Calculated properties

Crystal	Space group	Case	Method	Remark	¹⁷⁷Hf Fermi contact hyperfine interaction [MHz]	¹⁷⁷Hf anisotropic hyperfine parameter b (A∥ = a + 2b) [MHz]
HfO2	Pca21	C on O's site, charge +1, spin 1/2, on the O site with 4 Hf at a mean 2.18 Å, about C1 symmetry, nucleus: Hf with 6 O at 2.05 to 2.25 Å and 1 C at 2.36 Å, 2.36 Å from the atom with the most spin	r2SCAN on HSE06 geometries	the electron may be partly the host's own; the isotropic part lacks core polarization	72.2	7.44